fcc Cu Σ11 (332)[1-10] symmetric tilt grain boundary containing P solute, most stable solute configuration, Γ = 1/1.20 atoms/nm²
functional: r2SCAN
smallest P-Cu spacing around the P solute: 2.30 angstrom
Bader charge of the phosphorus solute: -0.58 e
Voronoi atomic volume of segregated P: 10.9 Å^3